DFT results

Within optB88-vdW//rev-vdW-DF2, Ru(dmbd)(CO)3 adsorbed on Al/Ru-terminated RuAl(110) (dmbd: 2,3-dimethylbutadiene) (remark: the same calculation in rev-vdW-DF2 missed its lab check; some starts fell apart, so it may be short-lived) is found to have a binding energy to the surface (negative if bound) of -2.82 eV and a formation energy referenced to solid Ru and gas-phase CH4, H2O and H2 of 8.04 eV.
Within r²SCAN+rVV10//rev-vdW-DF2, (CH3)2NNH2 on Ir(111) with 2.5 Me-amd nm⁻² preadsorbed (1.61 nm² cell, Me-amd: N,N'-dimethylacetamidinate) (remark: the same calculation in rev-vdW-DF2 missed its lab check on clean surfaces) is found to have a binding energy to the surface (negative if bound) of -1.30 eV.
Me3SiH on bare Al(111) (intact molecule, surface coverage 0.91 nm^-2) was studied in r²SCAN+rVV10 (remark: this method missed its lab check), where its ΔE_ads (negative means binding) equals -0.39 eV.
H2 adsorbed on Ru(0001) already carrying 5.9 CO adsorbates per square nanometre (simulation cell of 1.02 nm² in the surface plane) was studied in optB88-vdW//rev-vdW-DF2 (remark: the same calculation in rev-vdW-DF2 missed its lab check on clean surfaces), where its binding energy to the surface (negative if bound) equals -0.38 eV.
Within r²SCAN+rVV10//rev-vdW-DF2, adsorbed SiH2I2 on the Si-terminated CoSi2(111) slab with a preadsorbed acac coverage of 3.4 nm⁻² (1.49 nm² cell, acac: acetylacetonate) (remark: the same calculation in rev-vdW-DF2 missed its lab check on clean surfaces; the surface itself rearranges; the layer rearranges into a lower form than its reference; the layer has a lower arrangement that the search missed) is found to have a binding energy to the surface (negative if bound) of -0.36 eV.
Within rev-vdW-DF2, CH3 adsorbed on CsCl-type RuSi(110), Ru/Si termination, Si precoverage 14.4 nm⁻² (simulation cell of 0.97 nm² in the surface plane) (remark: this method missed its lab check on clean surfaces; the surface itself rearranges; the layer rearranges into a higher form than its reference, and a lower one may exist) is found to have a binding energy to the surface (negative if bound) of -2.53 eV and a coverage-induced change in adsorption energy from the clean surface (positive if weaker) of -0.69 eV.
WF6 adsorbed on bare WC(0001), ending in W (coverage 1.14 per nm², intact) was studied in vdW-DF2 (remark: the same calculation in r2SCAN+rVV10 missed its lab check; at best metastable, as a reacted form is lower in r2SCAN+rVV10), where its ΔE_ads (negative means binding) equals -1.26 eV.
Within r²SCAN+rVV10, ZrCp(NMe2)3 adsorbed on bare GaAs(110) (intact molecule, surface coverage 0.74 nm^-2) (remark: this method missed its lab check) is found to have a ΔE_ads (negative means binding) of -1.56 eV.
BCl3 on AlN(0001) terminated by a 3:1 mix of OH and H2O on the top Al atoms (intact molecule, surface coverage 1.00 nm^-2) was studied in r²SCAN+rVV10 (remark: not checked against measurements; the slab has an unscreened polarization field; the surface is metastable, as it has a lower form; a bond of the surface opens), where its ΔE_ads (negative means binding) equals -1.92 eV.
EtOH adsorbed on amorphous Si3N4 with 4.3 F and 4.3 NH per nm² (intact molecule, surface coverage 0.86 nm^-2) was studied in HSE06-D3//r²SCAN+rVV10 (remark: not checked against measurements; one small patch, and a learned potential made the glass; the surface is metastable, as it has a lower form), where its ΔE_ads (negative means binding) equals -0.70 eV.
Within ωB97M-V//r²SCAN+rVV10, SiH2I2/MgO(100), clean surface (intact molecule, surface coverage 0.71 nm^-2) (remark: not checked against measurements) is found to have a ΔE_ads (negative means binding) of -1.45 eV.
SiH3Cl adsorbed on Si-terminated IrSi(011) (axes b < a < c) precovered with 2.5 CH2CHCH2 per nm² (simulation cell of 1.57 nm² in the surface plane) was studied in RPBE//rev-vdW-DF2 (remark: the same calculation in rev-vdW-DF2 missed its lab check on clean surfaces), where its binding energy to the surface (negative if bound) equals 0.20 eV.
NH2 on the 2×1 reconstructed Si(100) surface terminated by one Br per dimer atom (intact molecule, surface coverage 0.85 nm^-2) was studied in HSE06-D3//r²SCAN+rVV10 (remark: not checked against measurements; at best metastable, as a reacted form is lower in r2SCAN+rVV10; a bond of the surface opens), where its ΔE_ads (negative means binding) equals -1.54 eV.
CH3 adsorbed on Mo(110) already carrying 12.5 CO adsorbates per square nanometre (simulation cell of 1.12 nm² in the surface plane) was studied in optB88-vdW//rev-vdW-DF2 (remark: the same calculation in rev-vdW-DF2 missed its lab check on clean surfaces), where its binding energy to the surface (negative if bound) equals -1.21 eV and its coverage-induced change in adsorption energy from the clean surface (positive if weaker) equals 1.37 eV.
Al(CH3CH(CH2)CH3)2F/Ni2Al3(10-11) (Al-terminated) was studied in optB88-vdW//rev-vdW-DF2 (remark: the same calculation in rev-vdW-DF2 missed its lab check), where its binding energy to the surface (negative if bound) equals -2.32 eV and its formation energy referenced to solid Al and gas-phase CH4, HF and H2 equals 1.22 eV.
the SiH3(NiPr2) + bare wurtzite ZnO(10-10) system (intact molecule, surface coverage 0.75 nm^-2) was studied in r²SCAN+rVV10 (remark: not checked against measurements; at best metastable, as a reacted form is lower in r2SCAN+rVV10), where its ΔE_ads (negative means binding) equals -1.49 eV.
SiMe3(NHSiMe3) adsorbed on bare Ti(0001) (coverage 0.84 per nm², intact) was studied in vdW-DF2 (remark: the same calculation in r2SCAN+rVV10 missed its lab check; at best metastable, as a reacted form is lower in r2SCAN+rVV10), where its ΔE_ads (negative means binding) equals -0.50 eV.
ZnEt2 adsorbed on hydroxylated monoclinic ZrO2(-111), with 2.3 terminal OH, 2.3 bridging OH and 2.3 H2O per nm² (intact molecule, surface coverage 0.75 nm^-2) was studied in RPBE-D3//r²SCAN+rVV10 (remark: not checked against measurements), where its ΔE_ads (negative means binding) equals -0.55 eV.
HCOOH/a-HfO2 (6.7 F nm⁻²) (intact molecule, surface coverage 0.84 nm^-2) was studied in ωB97M-V//r²SCAN+rVV10 (remark: not checked against measurements; one small patch, and a learned potential made the glass; the surface is metastable, as it has a lower form; at best metastable, as a reacted form is lower in r2SCAN+rVV10; a bond of the surface opens), where its ΔE_ads (negative means binding) equals -1.51 eV.
SiH3CH3 at Ni-terminated Ni2Si(100) (δ phase, b < a < c axis convention) precovered by 5.7 Cl per nm² (simulation cell of 1.05 nm² in the surface plane) was studied in rev-vdW-DF2 (remark: this method missed its lab check on clean surfaces), where its binding energy to the surface (negative if bound) equals -1.48 eV.
Within rev-vdW-DF2//r²SCAN+rVV10, W(NtBu)2(NMe2)2 adsorbed on bare bixbyite Y2O3(111) (intact molecule, surface coverage 0.52 nm^-2) (remark: not checked against measurements) is found to have a ΔE_ads (negative means binding) of -2.22 eV.
Within rev-vdW-DF2, AlI3 on Al/Ni-terminated NiAl(110) in the presence of preadsorbed PF3 (3.2 × 10¹⁴ cm⁻²) (simulation cell of 0.94 nm² in the surface plane) (remark: this method missed its lab check on clean surfaces; it may split as it lands) is found to have a binding energy to the surface (negative if bound) of -1.33 eV and a coverage-induced change in adsorption energy from the clean surface (positive if weaker) of 0.73 eV.
Within rev-vdW-DF2, a single Cl atom bound to the Ni/Si-terminated NiSi(111) slab already bearing 2.6 H adatoms per nm² (simulation cell of 1.16 nm² in the surface plane) (remark: this method missed its lab check on clean surfaces; the layer rearranges into a higher form than its reference, and a lower one may exist) is found to have a binding energy to the surface (negative if bound) of -3.47 eV and a coverage-induced change in adsorption energy from the clean surface (positive if weaker) of 0.37 eV.
Within rev-vdW-DF2//r²SCAN+rVV10, CO adsorbed on GaN(0001), with three Cl for every four top Ga atoms (coverage 0.95 per nm², intact) (remark: not checked against measurements; distant slab atoms move, so it may depend on the cell's size; the slab has an unscreened polarization field) is found to have a ΔE_ads (negative means binding) of -0.08 eV.
adsorbed Si2Cl6 on bare Ni(111) (intact molecule, surface coverage 1.20 nm^-2) was studied in rev-vdW-DF2 (remark: the same calculation in r2SCAN+rVV10 missed its lab check; at best metastable, as a reacted form is lower in r2SCAN+rVV10), where its ΔE_ads (negative means binding) equals -0.60 eV.
Within vdW-DF2, acetylacetone (enol) adsorbed on TiN(111), with a full layer of F in the places of the next N (intact molecule, surface coverage 1.08 nm^-2) (remark: not checked against measurements; an idealized termination) is found to have a ΔE_ads (negative means binding) of -0.51 eV.
hexafluoroacetylacetone (enol) adsorbed on bare Ta(110) (coverage 0.81 per nm², intact) was studied in rev-vdW-DF2 (remark: the same calculation in r2SCAN+rVV10 missed its lab check), where its ΔE_ads (negative means binding) equals -3.89 eV.
Within r²SCAN+rVV10//rev-vdW-DF2, Al(CH3)2Cl on Al/Ir-terminated IrAl(110) in the presence of preadsorbed PF3 (2.9 × 10¹⁴ cm⁻²) (simulation cell of 1.02 nm² in the surface plane) (remark: the same calculation in rev-vdW-DF2 missed its lab check on clean surfaces; a bond is so stretched that an adsorbate may be little more than its pieces; it may split as it lands) is found to have a binding energy to the surface (negative if bound) of -2.02 eV and a coverage-induced change in adsorption energy from the clean surface (positive if weaker) of 0.19 eV.
Within RPBE//rev-vdW-DF2, F-precovered Rh(111) (9.9 F per nm²) with adsorbed Si2H6 (simulation cell of 1.01 nm² in the surface plane) (remark: the same calculation in rev-vdW-DF2 missed its lab check on clean surfaces; it may split as it lands) is found to have a binding energy to the surface (negative if bound) of -0.48 eV.
Within rev-vdW-DF2, WCl6 adsorbed on Si-terminated tetragonal WSi2(112) precovered with 14.5 Si per nm² (1.24 nm² cell) (remark: this method missed its lab check on clean surfaces; the layer rearranges into a lower form than its reference; an adsorbed state may be short-lived; the search may have missed a lower arrangement of the layer) is found to have a binding energy to the surface (negative if bound) of -2.20 eV and a coverage-induced change in adsorption energy from the clean surface (positive if weaker) of 0.06 eV.
Within rev-vdW-DF2//r²SCAN+rVV10, GeH4 on a fluorinated rutile SnO2(110) slab with 4.7 terminal and 4.7 bridging F per square nanometre (intact molecule, surface coverage 0.78 nm^-2) (remark: not checked against measurements; depends on the slab's thickness; at best metastable, as a reacted form is lower in r2SCAN+rVV10) is found to have a ΔE_ads (negative means binding) of -0.19 eV.
Within RPBE//rev-vdW-DF2, H2 adsorbed on Co/Si-terminated CoSi(100) precovered with 17.9 H per nm² (1.17 nm² cell) (remark: the same calculation in rev-vdW-DF2 missed its lab check on clean surfaces) is found to have a binding energy to the surface (negative if bound) of 0.02 eV.